KTlTe2 (space group P-6m2) (gap: own, wavelength: 2000, thickness: 500) was studied in r²SCAN+rVV10 with independent particles and r²SCAN+rVV10's gap, where absorption reaches 1 per μm (remark: by direct transitions alone, 1.15 eV above the indirect gap), where its photon energy at which the absorption coefficient reaches 1 μm⁻¹ equals 1.44 eV.
K2TeI2Cl4 (space group I4/m) was studied in an independent-particle absorption spectrum (r²SCAN, shifted to HSE06's gap) (remark: by direct transitions alone, 0.26 eV above the indirect gap), where its photon energy at which the absorption coefficient reaches 1 μm⁻¹ equals 2.85 eV.
Within r²SCAN+rVV10 with independent particles and HSE06's gap, where absorption reaches 1 per μm, CsAsO2 (space group Cc) (gap: HSE06, wavelength: 589, thickness: 500) (remark: by direct transitions alone, 0.09 eV above the indirect gap) is found to have a photon energy at which the absorption coefficient reaches 1 μm⁻¹ of 4.57 eV.
TiO(SeO4) (space group Pnma) was studied in r²SCAN with independent particles and HSE06's gap, where absorption reaches 1 per μm, where its photon energy at which the absorption coefficient reaches 1 μm⁻¹ equals 3.85 eV.
Within r²SCAN+rVV10 with independent particles and HSE06's gap, where absorption reaches 1 per μm, Rb2Na2BaP2 (space group P21/m, No. 11) (remark: by direct transitions alone, 0.16 eV above the indirect gap) is found to have a photon energy at which the absorption coefficient reaches 1 μm⁻¹ of 1.53 eV.
CsPdTlAs2 (space group Cmcm, No. 63) (gap: HSE06, wavelength: 589, thickness: 500) was studied in r²SCAN+rVV10 with independent particles and HSE06's gap, where absorption reaches 1 per μm (remark: by direct transitions alone, 0.19 eV above the indirect gap), where its photon energy at which the absorption coefficient reaches 1 μm⁻¹ equals 1.03 eV.
Within an independent-particle absorption spectrum (r²SCAN+D4, shifted to HSE06's gap), (PCl4)(SeCl5) (space group P4/nmm, No. 129) is found to have a photon energy at which the absorption coefficient reaches 1 μm⁻¹ of 1.61 eV, an ε∞ (IPA) of 4.28, a zero-frequency birefringence at the independent-particle level of 0.108, a long-wavelength refractive index (IPA) of 2.07 and a computed absorption onset relative to the band gap of 0.08 eV.
Within r²SCAN+rVV10 with independent particles and G0W0's gap, where absorption reaches 1 per μm, MgTiCl6 (space group R3, No. 146) is found to have a photon energy at which the absorption coefficient reaches 1 μm⁻¹ of 4.44 eV.
Rb2Ge2O5 (space group R32, No. 155) (gap: HSE06, wavelength: 589, thickness: 500) was studied in r²SCAN+rVV10 with independent particles and HSE06's gap, where absorption reaches 1 per μm (remark: by direct transitions alone, 0.32 eV above the indirect gap), where its photon energy at which the absorption coefficient reaches 1 μm⁻¹ equals 5.28 eV.
Within r²SCAN+rVV10 with independent particles and r²SCAN+rVV10's gap, where absorption reaches 1 per μm, Cd2ZnTe3 (space group Cc, No. 9) is found to have a photon energy at which the absorption coefficient reaches 1 μm⁻¹ of 1.40 eV.
Within r²SCAN with independent particles and HSE06's gap, where absorption reaches 1 per μm, K5InB6O12 (space group C2, No. 5) is found to have a photon energy at which the absorption coefficient reaches 1 μm⁻¹ of 4.22 eV.
Within r²SCAN with independent particles and HSE06's gap, where absorption reaches 1 per μm, Ca4AsCl5 (space group P-3m1, No. 164) is found to have a photon energy at which the absorption coefficient reaches 1 μm⁻¹ of 3.10 eV.
Pd3V2S8 (space group Pbam) was studied in an independent-particle absorption spectrum (r²SCAN, shifted to HSE06's gap) (remark: by direct transitions alone, 0.11 eV above the indirect gap), where its photon energy at which the absorption coefficient reaches 1 μm⁻¹ equals 1.15 eV.
chalcopyrite AgAlTe2 was studied in r²SCAN+rVV10 with independent particles and HSE06's gap, where absorption reaches 1 per μm, where its photon energy at which the absorption coefficient reaches 1 μm⁻¹ equals 2.30 eV.
LiBrO3·H2O (space group P1, No. 1) (gap: HSE06, wavelength: 589, thickness: 500) was studied in r²SCAN with independent particles and HSE06's gap, where absorption reaches 1 per μm (remark: by direct transitions alone, 0.60 eV above the indirect gap), where its photon energy at which the absorption coefficient reaches 1 μm⁻¹ equals 6.01 eV.
MgTeCl6 (space group R-3, No. 148) was studied in r²SCAN+rVV10 with independent particles and G0W0's gap, where absorption reaches 1 per μm (remark: by direct transitions alone, 0.17 eV above the indirect gap), where its photon energy at which the absorption coefficient reaches 1 μm⁻¹ equals 5.49 eV.